Simulation summary

Calculations on zincblende Si0.5Ge0.5 (#216) with optB88-vdW yield a longitudinal speed of sound in a polycrystal of 6.213 km/s, a transverse speed of sound in a polycrystal of 3.851 km/s and an elastic Debye temperature of 450.0 K.

With DFT (PBEsol), we obtain for Ta2NbAl9 (#69) a density of states within about 0.4 eV of the Fermi level of 0.183 states/eV per atom.

With DFT (PBEsol), we obtain for Lu2Si2O7 (Fd-3m) (+0.5% uniaxial strain along [110]) an energy relative to the unstrained cell of 0.237 meV/atom and a uniaxial stress, positive in tension of 1.807 GPa.

Calculations on Ag2CuSn (Pmm2) with r2SCAN meta-GGA yield a longest distance from Cu to its first shell of neighbours of 3.007 Å.

Calculations on λ-Fe2W (under +3.6% shear between [0001] and [1-100]) with EAM (force field) yield an energy relative to the unstrained cell of 4.674 meV/atom and a shear stress of 3.263 GPa.

With PBE+D3, we obtain for Al2NP (#160) a volume of 15.2 Å³ per atom.

With r²SCAN+rVV10, we obtain for α-cristobalite silica (#92) (P = 3 GPa) a hole mass (harmonic mean over directions) of 1.937 m_e.

Calculations on GaAlAsSb (#156) with MACE-MPA-0 (machine-learned potential) yield a formation energy of -0.28 eV per atom.